Computed values

Y3Mg3CuGaAl in P-6
functional: DFT-r2SCAN
quadrupole coupling size (Ga): 25.3 MHz
highest NQR line (Ga): 12.7 MHz
field gradient Vzz (Al): -0.75 ×10²¹ V/m²
field gradient's asymmetry (Al): 0.00
quadrupole coupling size (Al): 2.67 MHz
highest NQR line (Al): 0.802 MHz

Ru₂NbMg in P4/mmm
functional: DFT-r2SCAN
quadrupole coupling size (Nb): 18.7 MHz
highest NQR line (Nb): 3.12 MHz
field gradient Vzz (Ru): -3.90 ×10²¹ V/m²
field gradient's asymmetry (Ru): 0.00
quadrupole coupling size (Ru): 43.4 MHz
highest NQR line (Ru): 13.0 MHz

PuCu₂Na₂Te₄ in C2/m
functional: r2SCAN+rVV10
quadrupole coupling size (Cu): 5.17 MHz
highest NQR line (Cu): 2.93 MHz

VGaSe₃ in P2₁/m
functional: r2SCAN+rVV10
quadrupole coupling size (V): 4.92 MHz
highest NQR line (V): 1.05 MHz

SnNiNb₂ in P4/mmm
functional: DFT-r2SCAN
quadrupole coupling size (Ni): 10.7 MHz
highest NQR line (Ni): 5.34 MHz
field gradient Vzz (Sn): -12.1 ×10²¹ V/m²
field gradient's asymmetry (Sn): 0.00

Li₂Sr₈B₂₂O₄₃H₂ in P1̄
functional: DFT-r2SCAN
quadrupole coupling size (H): 0.308 MHz
highest NQR line (H): 0.234 MHz

Bi₃Ti₃Hf in R3̄
functional: DFT-r2SCAN
quadrupole coupling size (Ti): 22.6 MHz
highest NQR line (Ti): 4.53 MHz
field gradient Vzz (Bi): 24.5 ×10²¹ V/m²
field gradient's asymmetry (Bi): 0.36
quadrupole coupling size (Bi): 250 MHz
highest NQR line (Bi): 41.2 MHz

ScCrO2Br2 in Pmm2
functional: r2SCAN+U+rVV10
quadrupole coupling size (Cr): 9.60 MHz
highest NQR line (Cr): 4.88 MHz

C₁₄H₁₀F₃NO in P1̄
functional: r2SCAN+rVV10
quadrupole coupling size (N): 3.54 MHz
highest NQR line (N): 2.87 MHz

ZnCu₂Zr₃ in Fd3̄m
functional: DFT-r2SCAN
quadrupole coupling size (Cu): 0.475 MHz
highest NQR line (Cu): 0.238 MHz
field gradient Vzz (Zn): 0.49 ×10²¹ V/m²
field gradient's asymmetry (Zn): 0.00
quadrupole coupling size (Zn): 1.44 MHz
highest NQR line (Zn): 0.432 MHz

ordered Hf₀.₅Ti₀.₅Al₃ in P4/mmm
functional: DFT-r2SCAN
quadrupole coupling size (Ti): 0.426 MHz
highest NQR line (Ti): 0.091 MHz

Cs2Be2O3 in P21/c
functional: DFT-r2SCAN
quadrupole coupling size (Be): 1.54 MHz
highest NQR line (Be): 0.776 MHz

Rb2KUO4 in C2/m
functional: r2SCAN+U
quadrupole coupling size (K): 7.73 MHz
highest NQR line (K): 4.01 MHz

MoNaSiO₅ in C2/c
functional: r2SCAN+U
quadrupole coupling size (Mo): 5.78 MHz
highest NQR line (Mo): 1.60 MHz
field gradient Vzz (Si): -0.62 ×10²¹ V/m²
field gradient's asymmetry (Si): 0.96

LaMn3Ge2 in P63/mmc
functional: DFT-r2SCAN
quadrupole coupling size (Ge): 11.8 MHz
highest NQR line (Ge): 1.97 MHz

InPt₂Ca₂ in C2/c
functional: DFT-r2SCAN
quadrupole coupling size (In): 161 MHz
highest NQR line (In): 26.8 MHz